First-principles data

amorphous In-Zn mixed oxide with a molar In-to-Zn ratio of 5:1, In atom (bonded to 5 O and 1 H; to 5 O without the defect; 2.00 Å from the defect) at an O vacancy holding one H (charge +1; as H on metal; the missing O was bonded to 4 In; nearest metals In at 2.2 Å, In at 2.3 Å, In at 2.5 Å, In at 2.7 Å and Zn at 2.9 Å) / HSE06 on r²SCAN geometries (remark: such values missed their lab check, which had only other elements; a learned potential made the glass) / indium-115 quadrupolar coupling C_Q -64 MHz
amorphous InGaZnO4 of low density (4.75 g/cm³), In atom (bonded to 5 O; 2.76 Å from the defect) at interstitial H (charge -1; as a hydroxyl; nearest metals Zn at 2.3 Å, Ga at 2.3 Å, In at 2.6 Å, In at 2.8 Å and In at 2.8 Å) / r2SCAN meta-GGA (remark: such values missed their lab check, which had only other elements; a learned potential made the glass; it may ionize in a larger cell; metals trap two of the electrons, and in HSE06 such forms are almost never as stable as charge +1; includes a lasting rearrangement of the glass) / indium-115 quadrupolar coupling C_Q 223 MHz / η (EFG) 0.57